## first TS along the Si-N cleavage path for attack of H<sub>3</sub>PO<sub>4</sub> on the silicon nitride model cluster Si(OH)F<sub>2</sub>-NHSiH<sub>3</sub> (solvent: water), 3 further explicit waters, etchant at 1 mol/L, associative path; at this point: Si-O forms
B3LYP-D4/C-PCM results
Si-N bond distance (bond to the leaving group): 1.709 angstrom
imaginary frequency (absolute value): 116 1/cm
d(Si–O) of the forming bond: 2.321 angstrom
angle between the forming bond and the leaving-group bond: 80 °

## Si dangling bond with three Si back-bonds near the SiO<sub>2</sub>/Si<sub>0.75</sub>Ge<sub>0.25</sub>(001) interface, the Si<sub>0.75</sub>Ge<sub>0.25</sub> strained to Si, 0.8 Å into the Si0.75Ge0.25 from interface 2, total charge 0, reaction: Si-H + H2O → Si-OH + H2
HISS results
remark: one path at one site in one model; not checked against measurements
forward energy barrier: 1.45 eV
backward barrier: 1.57 eV
total-energy change from initial to final state: -0.12 eV

## the reaction Al(N(CH3)2)(EtCp)* → Al(EtCp)* + N(CH3)2* on Al/Ir-terminated IrAl(110)
RPBE//rev-vdW-DF2 results
remark: the barrier may be far too high, as the path may not begin at the reactant's lowest pose
barrier height from the adsorbed reactant to the transition state: 0.86 eV

## amorphous In-Ga-Zn oxide (In:Ga:Zn = 4:1:1), In atom (bonded to 6 O; 2.97 Å from the defect) at interstitial H (charge -1; as H on metal; nearest metals In at 1.9 Å, In at 2.0 Å, Ga at 2.8 Å, In at 3.0 Å and In at 3.1 Å)
r²SCAN results
remark: not checked against measurements; a learned potential made the glass; usually not the lowest form at this charge; without the cell's charged background, about 0.2 eV higher per unit of positive charge; with the core hole its sign may differ
In 1s binding energy shift without final-state effects, relative to the In average in the defect-free film: 0.30 eV
initial-state contribution to the In 1s binding energy shift, referenced to the same atom with no defect present: -0.06 eV

## pristine (0001) face of the α polymorph of Al<sub>2</sub>O<sub>3</sub>, ordered monolayer of the alcohol C4H10O (R-OH → RO* + H*, R = butyl, H* on a surface anion)
rev-vdW-DF2 results
remark: this kind of calculation missed its lab check; at one density or more, protons moved, so the layer isn't quite the equation's product; at one density or more, a surface atom has sunk, which raises the work function, and another form may be as low
energetically most favorable coverage on a per-molecule basis (out of 2.56, 3.41 and 5.11): 2.56 molecules/nm²

## Si-rich a-SiN:H with 13 at.% H (Si<sub>52</sub>N<sub>56</sub>H<sub>16</sub> model), reaction Si-Si + H2O → Si-OH + H-Si of one molecule with one Si-Si bond, at one 2.34 Å bond picked as typical, with the attacked Si bonded to 3 N and 1 Si, and the leaving Si to 2 N and 2 Si at angles of 98°, 118° and 121° to the bond, before the molecule comes
r2SCAN+rVV10 results
remark: the glass is a bond-switching model
Bader atomic charge Q of the attacked silicon centre: 2.14 e
atoms-in-molecules (AIM) net charge of the leaving silicon: 1.75 e

## reaction Rh(CH3C(O)CHC(CH2)O)(acac)2* → Rh(acac)2* + CH3C(O)CHC(CH2)O* on Rh(111), acac: acetylacetonate
rev-vdW-DF2 results
Rh-O bond length in the transition state (breaking bond): 2.72 angstrom
magnitude of the imaginary vibrational wavenumber at the saddle point, slab kept rigid: 53 1/cm
net atomic Bader charges summed over the adsorbate in the transition state: -1.23 e
ZPE correction to E<sub>a</sub>,fwd: -0.06 eV

## La7Pt3 (P63mc), r2SCAN structure
r2SCAN + Boltzmann transport with a constant mean free path results
remark: this method missed its lab check; the mean Hall coefficient's sign depends on the scattering that is assumed; the bands' parts of the mean Hall coefficient nearly cancel, so unequal scattering could change even its sign
ordinary Hall coefficient for B ∥ a and ω<sub>cτ</sub> ≪ 1 at 295 K (R<sub>H</sub> < 0 for electrons): 4.54 ×10⁻¹⁰ m³/C
ordinary weak-field Hall coefficient at 295 K with the field along the c axis (negative for electron-like carriers): -10.8 ×10⁻¹⁰ m³/C
low-field ordinary Hall constant at 295 K, averaged over field directions (positive if hole-like): -0.576 ×10⁻¹⁰ m³/C